Simulation summary

Calculations on a free-standing 2D crystal of FeC2N2S2 (C2/m) (2-layer slab) with r²SCAN+rVV10 yield a maximum spin magnetic moment on a single atom of 3.511 Bohr magnetons.
Calculations on a (001)-oriented slab of Ti3O5 (ca. 10 Å thick, outermost titanium exchanged for vanadium) with PBEsol yield an electron work function of 4.02 eV.
With PBEsol, we obtain for the (100) surface plane of Cd3SSe2 (I-4m2) (film thickness 6.5 Å) a valence band maximum below the vacuum level of 5.69 eV.
Calculations on Cl_Se (next to 6 Sb) in BiSb3Se3Te3 (Cm) (1-in-9 replacement) with SCAN (remark: doubtful) yield a net spin magnetisation per cell of 0.194 Bohr magnetons and a maximum spin magnetic moment on a single atom of 0.011 Bohr magnetons.
Calculations on V_Sb^{0} (site 3 of 3) in InSb3Te6 (Cm) (30-site supercell) with r²SCAN+D3(BJ) yield a mean outward relaxation of the nearest neighbours around the defect of -0.010 Å and a maximum host-atom displacement Δr_max of 0.207 Å.
With RPBE+D3(BJ), we obtain for Al4AsP2Sb (Cm) (remark: doubtful: it includes the strain energy of another functional's geometry) a ΔH_mix relative to Al4As3Sb (Cm) and Al4P3Sb (Cm) of -2.671 meV per atom.
With PBE, we obtain for the (100) surface plane of Pb6S3SeTe2 (C2/m) (film thickness 13.2 Å) an average nearest-neighbor distance of 2.895 Å, an extent of the slab's atomic coordinates along the surface normal of 11.47 Å and a shortest interatomic distance d_min of 2.792 Å.
Calculations on AlGaS3 (Cm) with PBEsol yield an enthalpy of formation of -0.84 eV per atom.
With PBE, we obtain for V_Zn^{0} in 2H-ZnS (in the zinc-rich limit, using a cell of 36 atoms) (remark: doubtful: it includes the strain energy of another functional's geometry) a formation energy E_f of 3.83 eV.
With r2SCAN, we obtain for the (110) surface plane of Al2CuCo (P4/mmm) (film thickness 10.2 Å) (remark: doubtful) a near-E_F spin polarization of -0.95 %.
Calculations on the (110) surface plane of rock-salt TiC (Fm-3m) (film thickness 15.3 Å) with MEAM (force field) yield a γ_surf of 3.74 J/m^2. As measured, TiC (Fm-3m) has a mean surface energy of 1.19 J/m² (face).
With LDA, we obtain for P substituting for Te (site 1 of 2) in a sheet of GeSb2Se2Te2 (1 in 8) (remark: doubtful: it includes the strain energy of another functional's geometry) a substitution energy of 0.71 eV.